Simulation summary

Ta$_{2}$Nb$_{2}$CrN$_{5}$ (tantalum niobium chromium nitride) (space group I4mm) by MACE-MPA-0 (machine-learned potential) (remark: not the ground state) → C$_{44}$ 42.03 GPa, Poisson's ratio ν$_{H}$ in the Hill approximation 0.372, aggregate compressional wave velocity V$_{P}$ 6.118 km s⁻¹, polycrystalline shear wave velocity 2.759 km s⁻¹, Debye temperature from elastic constants 421.6 K
ScAlTe$_{3}$ (scandium aluminum telluride) (space group R-3) by GGA-PBEsol → C$_{44}$ 23.31 GPa, mixing enthalpy with respect to R-3 Sc$_{2}$Te$_{3}$ and R-3 Al$_{2}$Te$_{3}$ 34.09 meV per atom, Poisson's ratio ν$_{H}$ in the Hill approximation 0.261, aggregate compressional wave velocity V$_{P}$ 3.575 km s⁻¹, polycrystalline shear wave velocity 2.033 km s⁻¹, Debye temperature from elastic constants 223.8 K
Cs$_{2}$Na$_{2}$SeTe (space group P4mm) by GGA-PBEsol → C$_{44}$ 7.11 GPa, Poisson's ratio ν$_{H}$ in the Hill approximation 0.290, aggregate compressional wave velocity V$_{P}$ 2.725 km s⁻¹, polycrystalline shear wave velocity 1.483 km s⁻¹, Debye temperature from elastic constants 149.4 K
CaMgLa2 (space group P4mm) by MACE-MPA-0 (machine-learned potential) → C$_{44}$ 26.23 GPa, Poisson's ratio ν$_{H}$ in the Hill approximation 0.212, aggregate compressional wave velocity V$_{P}$ 3.477 km s⁻¹, polycrystalline shear wave velocity 2.101 km s⁻¹, Debye temperature from elastic constants 211.6 K